Calculated properties

r²SCAN+rVV10 gives OH on the fully Si–F terminated Si(111) surface (intact molecule, surface coverage 0.87 nm^-2) (remark: not checked against measurements; an idealized termination; a bond of the surface opens) an adsorption energy (negative if bound) of -2.58 eV.
r²SCAN+rVV10//rev-vdW-DF2 gives the reaction H2O* → OH* + H* on Rh(211) precovered with 1.7 acac per nm² (1.78 nm² cell, acac: acetylacetonate) (remark: the same calculation in rev-vdW-DF2 missed its lab check on clean surfaces' barriers; the slab's lower magnetic state isn't used; the clean surface's cell may differ in width) an energy of the transition state less that on the clean surface, both relative to the gas of 0.08 eV.
transition-state theory on HSE06-D3(BJ)//r²SCAN+rVV10 gives the etch step (*N)2(*NH)SiF + HF(g) + HF(g) → (*N)2SiF2···*NH2 + HF(g) (HF adding across the Si-N back bond (to *NH), with a second HF as the proton's relay) on NH2/NH-terminated β-Si3N4(0001) (6.0 and 6.0 nm⁻², respectively) (1.50 nm² supercell) (remark: r2SCAN+rVV10 missed its lab check on barriers; a higher saddle may lie on the way; the products lie above the transition state) a log10 of the rate constant of crossing the barrier in s⁻¹ (from the adsorbed state, 25 °C) of -8.1, a log10 of the rate constant of crossing the barrier in s⁻¹ (from the adsorbed state, 250 °C) of 0.6 and a log10 of the rate constant of crossing the barrier in s⁻¹ (from the adsorbed state, 600 °C) of 5.2.
r²SCAN+rVV10 gives the band of the symmetric Si-O stretch of O bonded to C and Si (mixed with the skeletal bend at Si bonded to C and three O; one mode per cell) at the reacting site after the step O-H* + SiPh(OMe)3 → O-SiPh(OMe)2* + MeOH on α-cristobalite SiO2(101) surface with 4.9 single silanol groups per nm² (1.6 nm² surface cell) (remark: such values missed their lab check in r2SCAN+rVV10; the product may have lower forms) a harmonic wavenumber of 781 cm-1.
DFT-r2SCAN gives a Zn_C center in cubic C (Fd-3m, no. 227) (total magnetization (μB): 3 for q = +1, 2 for q = 0) (remark: the spin is unsure; such values missed their lab check) a relaxation energy (charge +1, from the geometry of charge 0) of 0.17 eV, a Huang Rhys factor (charge +1, from the geometry of charge 0) of 2.7, an effective phonon energy (charge +1, along the +1/0 configuration coordinate) of 64 meV, a relaxation energy (charge 0, from the geometry of charge +1) of 0.11 eV, a Huang Rhys factor (charge 0, from the geometry of charge +1) of 1.7 and an effective phonon energy (charge 0, along the +1/0 configuration coordinate) of 63 meV.
DFT-r2SCAN predicts that the (N_O + N_O) complex in rock-salt MgO (charge +4, C2v symmetry, local vibrational mode: the only one, mainly a stretch of N-N) (remark: its lab check passed, but had no case like this) has an isotope shift of the harmonic wavenumber (¹⁵N in place of ¹⁴N at both of the defect's N) of -71.3 cm-1.
PW6B95-D3(BJ)//ωB97X-D3(BJ) predicts that the gas-phase reaction Ta(N(CH3)2)5 + SiH3OH → Ta(N(CH3)2)4(OSiH3) + HN(CH3)2 (second reactant: a molecular model of a lone silanol, in its smallest model; surface modeled: silica) (remark: not checked against measurements) has a reaction enthalpy at 298 K of -77.7 kJ/mol.
DFT-HSE06 predicts that O vacancy with added Cl near the amorphous HfO2/amorphous SiO2 interface (0.3 Å into the a-HfO2 from interface 1) (remark: one site in one model; a lower structure may be missing; not checked against measurements) has a passivation reaction energy (negative if exothermic) exchanging atoms with Cl2 molecules (Fermi level at mid-gap of amorphous HfO2) of -1.69 eV and a passivation reaction energy (negative if exothermic) from HCl, releasing 1/2 H2 (Fermi level at mid-gap of amorphous HfO2) of -0.71 eV.
ωB97M-V/SMD//B3LYP-D4 gives the aqueous reaction H2O + Al(OH)2(NHAlCl2(H2O))(H2O) → Al(OH)2(NH2)(H2O) + AlCl2(OH)(H2O) (undissociated molecules at 1 mol/L in pure water, no explicit solvent) (remark: checked against only a few measurements) a Gibbs energy of reaction at 25 °C of -27.9 kJ/mol and an electronic energy of reaction of -2.8 kJ/mol.
PBEsol ΔSCF on r²SCAN+rVV10 geometries predicts that a C atom (bonded to 2 H, C and Si) of intact adsorbed Si(nPr)Cl3 on hydroxylated monoclinic ZrO2(-111), with 4.5 bridging OH per nm² (coverage 0.75 per nm²) (remark: not checked against measurements; partly dissociated, with a bond stretched by over 18%; at best metastable, as a reacted form is lower; a bond of the surface opens) has a core-level C 1s binding-energy shift (relative to C bonded to 2 H, C and Si in gaseous Si(nPr)Cl3) of -2.31 eV.
RPBE predicts that interstitial O at the coincidence interface of Al-terminated θ-CuAl2(001) with Ta-terminated WC-type TaN(0001) (one solute atom per 1.08 nm², matched at 3:15 surface cells, rotated by 15°, TaN strained by 0.1% and -3.7%) (remark: not checked against measurements; an idealized interface, with no sites tried inside the TaN) has a segregation energy from an interstitial site in bulk CuAl2 (negative if bound) (most stable site) of -0.76 eV.
HSE06 on r²SCAN geometries gives an O atom (bonded to 1 In and 3 Zn; 2.13 Å from the defect) at an O vacancy with one H 4.0 Å away (charge -1; as H on metal; the missing O was bonded to 4 Zn; the metals nearest to the vacant site are In at 1.9 Å, Zn at 2.0 Å, Zn at 2.0 Å, Zn at 2.0 Å and In at 3.2 Å) in amorphous In-Zn oxide (In:Zn = 1:5) (remark: such values missed their lab check; a learned potential made the glass; it may ionize in a larger cell; metals trap two of the electrons, and in HSE06 such forms are almost never as stable as charge +1) a quadrupole coupling C_Q of ¹⁷O of 2.07 MHz.
RPBE on r²SCAN geometries gives Cd on Sc's site in Al3Sc (Pm-3m) (rich limits set by the pure elements or spontaneous vacancies, ignoring other compounds) (remark: not checked against measurements) a solution energy (Al-rich, Cd from bulk Cd) of 1.39 eV and a solution energy (Sc-rich, Cd from bulk Cd) of 3.14 eV.
r²SCAN+rVV10 gives the reaction Ca* + F* + HCOOH(g) → Ca(HCOO)* + HF(g) at a top Ca atom (originally bonded to 7 F) on CaF2(111) surface (1.52 nm² supercell) (remark: not checked against measurements) a reaction energy of the ligand's uptake of 0.13 eV.
r²SCAN+rVV10 gives the band of the skeletal bend at Mo bonded to Cl and four O (mixed with the skeletal bend at Hf bonded to seven O; one mode per cell) at the reacting site before the step O-H* + O-MoO2Cl* → (O)2MoO2* + HCl (earlier: MoO2Cl2 binds at O-H and loses Cl as HCl) on (-111) facet of monoclinic HfO2 hydroxylated to 2.3 terminal and 2.3 bridging OH sites per nm² (1.3 nm² surface cell) (remark: other bonds also changed, which the equation doesn't show; less sure, as it couples to atoms that were held) a share of the named motion in the band of 55 %.
rev-vdW-DF2 gives gaseous Cr(tBu-amd)2(C4H6N3) (C4H6N3 has SMILES Cc1n[n-]c(C)n1) (from the crystal with space group C2/c, 2 formula units per primitive cell) a dipole moment of 3.24 D, a lowest harmonic wavenumber of 15 cm-1 and a mean Cr-N bond length of 2.040 Å.
DFT-r2SCAN gives interstitial H in amorphous In-Si oxide (In:Si = 5:1) (charge -1, with H bonded to In at 1.75 Å, In at 2.09 Å, and 2.47 Å from the nearest O) (remark: a learned potential made the glass; this method's wavenumbers just missed their lab check) a highest harmonic wavenumber of H of 1695 cm-1 and a Bader charge of H of -0.40 e.
DFT-HSE06 gives a vacancy of Si in ZrSiO4 (I41/amd) (charge 0, spin 1, about C1 symmetry, nucleus: Zr with 8 O at 1.97 to 2.37 Å, 4.27 Å from the atom with the most spin) (remark: a lower, rearranged state exists; the state is in doubt) a quadrupole coupling eQVzz/h of ⁹¹Zr of -44.6 MHz, a field-gradient asymmetry η of 0.42, a net spin on the atom (in its Voronoi cell) of 0.002 electrons, a net s spin on the atom (in its PAW sphere) of 0.001 electrons, a net p spin on the atom (in its PAW sphere) of 0.001 electrons and a net d spin on the atom (in its PAW sphere) of 0.002 electrons.
r²SCAN with semicore states predicts that an O atom (bonded to 2 In and 2 Ga at 1.94 to 2.25 Å) in amorphous ternary oxide containing indium and gallium in a mole ratio of 1 to 1 (quenched sample no. 8, free of defects) (remark: such values missed their lab check; a learned potential made the glass; the sign means little, as η is near 1) has a quadrupole coupling C_Q of ¹⁷O of 2.49 MHz.
RPBE gives SiC (P63mc) (6H polytype, in tension along [0001], other stresses relaxed) (remark: the same calculation in r2SCAN missed its lab check) an ideal tensile strength (first peak of the true stress) of 43.1 GPa.
r²SCAN+rVV10//rev-vdW-DF2 predicts that the reaction Sc(N(CH3)2)3(g) + SiH3Cl(g) → ScSi(s) + 3 CH3NCH2(g) + 5/2 H2(g) + HCl(g) (remark: this method missed its lab check, putting depositions too far uphill) has an electronic reaction energy of 3.78 eV, a reaction free energy with each gas at 1 bar (200 °C) of 0.46 eV, a reaction free energy with each gas at 1 bar (300 °C) of -0.12 eV and a reaction free energy with each gas at 1 bar (400 °C) of -0.71 eV.
rev-vdW-DF2 gives an ordered monolayer of the thiol C6HF5S (R-SH → RS* + ½ H2, R = pentafluorophenyl) on (111) face of bare silver (remark: this kind of calculation missed its lab check; without the metal adatoms that real thiolates bind) a packing density with the lowest energy per molecule (out of 2.78, 3.47 and 3.97) of 2.78 molecules/nm².
DFT-r2SCAN predicts that a Ga atom (neighbours O at 1.80, 1.84, 1.87 and 1.98 Å; nearest metal Zn at 2.89 Å) in amorphous In-Ga-Zn oxide (In:Ga:Zn = 2:1:2) (defect-free, quenched sample 6) (remark: not checked against measurements; a learned potential made the glass) has an initial-state Ga 1s binding-energy shift (relative to its element's mean in the defect-free film) of 0.21 eV.
r²SCAN+rVV10 predicts that perovskite BaTiO3 with 6 Ca for Ba and 6 Hf for Ti in 8 formula units (one quasi-random cell, stress-free, space group Cc) (remark: not checked against measurements) has a mean bond length of Ba of 2.810 Å, a shortest bond of Ba of 2.585 Å, an effective coordination number of Ba of 9.9, a largest displacement of Ba from its ideal site of 0.07 Å, a mean bond length of Ca of 2.473 Å and a shortest bond of Ca of 2.299 Å.